ScHfIrCo (F-43m, no. 216)
functional: PBEsol
mean density of states in a window of roughly ±0.2 eV centred on EF: 0.620 states/eV per atom
mean Fermi velocity ⟨vF⟩: 3.712 10⁵ m/s
spin polarization ratio near the Fermi energy: 4.30 %
arithmetic mean of the Voigt and Reuss shear moduli: 67.41 GPa
VRH Young's modulus: 179.2 GPa
c11: 247.9 GPa

AuAg4 (Immm)
functional: r2SCAN
mean density of states in a window of roughly ±0.2 eV centred on EF: 0.244 states/eV per atom

LuV2 (P6/mmm, no. 191), in the UV2 lattice
functional: HSE06
mean density of states in a window of roughly ±0.2 eV centred on EF: 0.799 states/eV per atom
mean Fermi velocity ⟨vF⟩: 2.695 10⁵ m/s

DyFe3B2 (P6/mmm)
functional: PBEsol
remark: doubtful
mean density of states in a window of roughly ±0.2 eV centred on EF: 1.434 states/eV per atom

TaNb4Ru5 (P2/m), +0.8% uniaxial strain along [001]
functional: vdW-DF-cx
mean density of states in a window of roughly ±0.2 eV centred on EF: 0.679 states/eV per atom

Zn6LaSc (P4/mmm, no. 123)
functional: PBEsol
mean density of states in a window of roughly ±0.2 eV centred on EF: 0.365 states/eV per atom

SrCrF6 (Fm-3m)
functional: PBEsol
mean density of states in a window of roughly ±0.2 eV centred on EF: 0.971 states/eV per atom
spin polarization ratio near the Fermi energy: 100 %
highest spin magnetic moment among all atomic sites: 1.684 μB

PdNi3 (C2/m, no. 12), ferromagnetically ordered
functional: r2SCAN
mean density of states in a window of roughly ±0.2 eV centred on EF: 0.819 states/eV per atom
mean Fermi velocity ⟨vF⟩: 3.608 10⁵ m/s
spin polarization ratio near the Fermi energy: -65.66 %
highest spin magnetic moment among all atomic sites: 0.925 μB